## TaWMo (space group Cmmm, No. 65)
DFT (r2SCAN) results
mean distance from Ta to its 8 nearest neighbours: 2.783 Å